Computed values

formula  space group  functional  result
WCrO4  Immm, #71  DFT-PBE  energy of formation -2.05 eV per atom
NaCuBr2  P4/mmm  PET-MAD-S 1.6 (machine-learned potential)  volume 22.1 Å³ per atom